defect chalcopyrite cadmium thioaluminate [I$\bar{4}$], holes by HSE06 with spin–orbit coupling → thermopower at 300 K for a doping level of 1e+18 cm⁻³ 778 μV/K, thermopower at 300 K for a doping level of 1e+19 cm⁻³ 579 μV/K, thermopower at 300 K for a doping level of 1e+20 cm⁻³ 382 μV/K, thermopower at 300 K for a doping level of 1e+21 cm⁻³ 189 μV/K
chalcopyrite silver gallium telluride, at 300 K by r2SCAN+rVV10 → frequency at 50% cumulative lattice thermal conductivity 22 cm⁻¹, frequency at 90% cumulative lattice thermal conductivity 75 cm⁻¹
tetragonal Na$_{2}$KRbS$_{2}$ [P4mm], at 300 K by r2SCAN+rVV10 → frequency at 50% cumulative lattice thermal conductivity 46 cm⁻¹, frequency at 90% cumulative lattice thermal conductivity 167 cm⁻¹
trigonal U$_{2}$NiO$_{6}$ [P321], at 300 K by r2SCAN+U → frequency at 50% cumulative lattice thermal conductivity 45 cm⁻¹, frequency at 90% cumulative lattice thermal conductivity 113 cm⁻¹